Simulation summary

Within HISS, interstitial H near the Al$_{2}$SiO$_{5}$/GaN(0001) interface (2.8 Å into amorphous Al$_{2}$SiO$_{5}$ from interface 2 (N face, (000$\bar{1}$), of GaN against Al$_{2}$SiO$_{5}$), bonded to 1 O at charge +1 and to 1 Al at charge -1, E$_{F}$ at the GaN VBM, vs. H$_{2}$ molecules) (remark: one site in one model; its depth differs with its charge; not checked against measurements) is found to have a formation energy (charge +1) of -3.70 eV.
Within r2SCAN+rVV10, N-doped monoclinic Hf$_{0.5}$Zr$_{0.5}$O$_{2}$ (P21/c) with N on 3.12% of anion sites and charge-compensating vacancies on 1.56% of O sites (epitaxially strained to the (111) plane of the polar phase at 0% biaxial strain, in its own lowest-energy orientation, single Hf$_{16}$Zr$_{16}$O$_{61}$N$_{2}$ SQS) (remark: the monoclinic phase is strongly distorted) is found to have a density of 7.817 g/cm³ and an effective polar phonon frequency of 287 cm-1.
Within harmonic transition-state theory on rev-vdW-DF2, hydrogen atom transfer from adsorbed 1,3-cyclohexadiene to the Pt(111) surface to leave the adsorbed CH$_{2}$CHCHCHCHCH ring (chd: 1,3-cyclohexadiene) (remark: this method missed its lab check on barriers) is found to have a log10 of the forward rate constant in s⁻¹ (200 °C) of 7.2, a log10 of the forward rate constant in s⁻¹ (300 °C) of 8.3, a log10 of the forward rate constant in s⁻¹ (400 °C) of 9.0, a log10 of the backward rate constant in s⁻¹ (300 °C, per site at unit coverages) of 4.2 and a log10 of the reaction probability per collision from the gas (300 °C) of 0.0.
Ca-doped polar orthorhombic Hf$_{0.5}$Zr$_{0.5}$O$_{2}$ (Pca2₁) with Ca on 6.25% of cation sites and charge-compensating vacancies on 3.12% of O sites (0% biaxially strained (001) film, disorder represented by a single Hf$_{15}$Zr$_{15}$Ca$_{2}$O$_{62}$ SQS, concerted polarization flip, polar and spacer layers exchanging roles) was studied in LDA (remark: not checked against measurements), where its switching barrier equals 54.9 meV per formula unit, its energy of the reversed state relative to the start, with the dopants left in place equals 46.9 meV per formula unit and its spontaneous polarization (half the charge switched along c) equals 47.0 μC/cm².
an anatase cell of 16 TiO$_{2}$ units with 1 La and 1 V occupying Ti positions (space group P1, fully optimized lattice, most stable atomic arrangement found, axes referred to ideal anatase with a ≤ b) was studied in r2SCAN+rVV10 (remark: not checked against measurements), where its lattice constant a equals 3.782 Å, its lattice constant b equals 3.785 Å, its lattice constant c equals 9.872 Å, its volume per formula unit equals 35.32 Å³ and its largest deviation of a cell angle from 90° equals 0.3 degrees.
Ga adatom on a freestanding 2H-WS$_{2}$ monolayer was studied in r2SCAN+rVV10 (remark: depends on the cell's size; the carrier is lower when delocalised; such values missed their lab check), where its transition level above valence band (0/-1) equals 2.42 eV, its transition level below conduction band (0/-1) equals -0.45 eV and its transition level relative to the vacuum level (0/-1) equals -3.53 eV.
Cu on Ti's site in rutile TiO2 (space group P42/mnm) (net spin 2 μB at charge -1 and 1 μB at charge -2) was studied in r2SCAN (remark: depends on the cell's size; the host also self-traps holes; such barriers missed their lab check, and real ones can be far lower), where its Marcus capture barrier (hole capture at charge -2) equals 0.00 eV.
A Ga atom (neighbours O at 1.83, 1.83, 1.83 and 1.89 Å; nearest metal Zn at 2.73 Å; 3.57 Å from the defect) at interstitial H (charge +1; as a hydroxyl; nearest metals Ga at 2.2 Å, Ga at 2.4 Å, Ga at 2.6 Å, Ga at 3.1 Å and Zn at 3.3 Å) in amorphous Ga-Zn mixed oxide with a molar Ga-to-Zn ratio of 2:1 was studied in r2SCAN ΔSCF (remark: not checked against measurements; a learned potential made the glass; without the cell's charged background, about 0.2 eV higher per unit of positive charge), where its core-level Ga 2p binding-energy shift (relative to its element's mean in the defect-free film) equals -0.12 eV.
An O atom (bonded to 4 In; 2.66 Å from the defect) at an O vacancy with one H 2.5 Å away (charge -1; as H on metal; the missing O was bonded to 1 In and 3 Zn; the metals nearest to the vacant site are In at 1.6 Å, Zn at 1.8 Å, Zn at 1.8 Å, Zn at 2.1 Å and In at 3.4 Å) in amorphous In-Zn mixed oxide with a molar In-to-Zn ratio of 1:2 was studied in r2SCAN (remark: such values missed their lab check; a learned potential made the glass; it may ionize in a larger cell; metals trap two of the electrons, and in HSE06 such forms are almost never as stable as charge +1), where its quadrupole coupling C_Q of ¹⁷O equals -1.89 MHz and its field-gradient asymmetry η equals 0.37.
Within HSE06 (relaxed in HSE06), interstitial H in amorphous Sn-Zn-O with an Sn/Zn atomic ratio of 1/2 (remark: a learned potential made the glass; not checked against measurements; the RPA puts such levels lower in energy) is found to have a standard deviation over samples of the transition level (+1/-1, between each charge's most stable site, counting only the hydride at -1) of 0.09 eV.
Within TASK, interstitial H near the interface of Al2O3 on As-terminated GaAs(001) (7.3 Å into the GaAs from interface 2, the lower As-terminated (001) face of GaAs against Al2O3, bonded to 1 As + 1 Ga at charge +1, bonded to 1 Ga at charge -1) (remark: one site in one model; its depth differs with its charge; the same calculation in HSE06 missed its lab check) is found to have a transition level above valence band of GaAs (+1/-1) of 0.78 eV.
the aqueous cleavage of the Si-O bond of Si(C(CH3)3)(CH3)2-OSiH3 (a cluster model of a silylated oxide or low-k film) by OH⁻ (3 further explicit waters, etchant at 1 mol/L, associative path) was studied in ωB97M-V/SMD//B3LYP-D4 (remark: this method missed its lab check), where its gas-phase electronic part of the Gibbs energy barrier at 25 °C equals -51.5 kJ/mol, its continuum solvation part of the Gibbs energy barrier at 25 °C equals 58.5 kJ/mol, its zero-point part of the Gibbs energy barrier at 25 °C equals 18.7 kJ/mol, its thermal enthalpy part of the Gibbs energy barrier at 25 °C equals -4.7 kJ/mol and its entropic (-TΔS) part of the Gibbs energy barrier at 25 °C equals 65.4 kJ/mol.
Within HSE06, the Al$_{\mathrm{Si}}$–P$_{\mathrm{Si}}$ center in Si$_{2}$N$_{2}$O (space group #36) (global-minimum configuration found for each charge state) (remark: the supercell may bias an open shell's anisotropy; not checked against measurements) is found to have a lowest principal value of the elastic dipole (positive if it expands the crystal) (charge +1, Fermi level at the valence band top) of -2.6 eV, a middle principal value of the elastic dipole (positive if it expands the crystal) (charge +1, Fermi level at the valence band top) of -0.2 eV and a highest principal value of the elastic dipole (positive if it expands the crystal) (charge +1, Fermi level at the valence band top) of 1.7 eV.
A Si atom (bonded to 3 O at 1.64 Å and 1 Si at 2.41 Å; 1.4 Å from the defect's centre; 2.6 Å into the amorphous SiO2 from the interface at the Si face (0001) of 4H-SiC) at an O vacancy (charge +2; 2.7 Å into the amorphous SiO2 from the interface at the Si face (0001) of 4H-SiC) in a stack of 4H-SiC/SiO$_{2}$ heterostructure formed on the polar faces was studied in r2SCAN ΔSCF on HSE06 geometries (remark: atoms' shifts narrowly missed their lab check; one small model of the interface; the frozen core made Si's shifts 12% too large in test molecules; includes this model's interface dipole; not converged with the cell's size), where its core-level Si 2p binding-energy shift (relative to the mean line inside the 4H-SiC without the defect) equals 2.13 eV.
the [TiOF$_{3}$(OH)]²⁻, H⁺/[TiF$_{3}$(OH)$_{2}$]²⁻ couple in aqueous solution was studied in r2SCAN-D4/SMD//B3LYP-D4 with no outer waters (remark: the same calculation in ωB97M-V/SMD missed its lab check; the method's mean absolute error on like measurements is 0.26 V), where its standard reduction potential vs SHE equals -1.28 V.
Within HSE06 on r2SCAN geometries, a Zn atom (bonded to 4 O; 3.82 Å from the defect) at interstitial H (charge -1; as a hydroxyl; nearest metals Ga at 2.3 Å, Zn at 2.5 Å, Zn at 3.0 Å, In at 3.2 Å and Zn at 3.4 Å) in amorphous In-Ga-Zn oxide (In:Ga:Zn = 1:3:2) (remark: such values missed their lab check; a learned potential made the glass; metals trap two of the electrons, and in HSE06 such forms are almost never as stable as charge +1) is found to have a quadrupole coupling C_Q of ⁶⁷Zn of -18.1 MHz.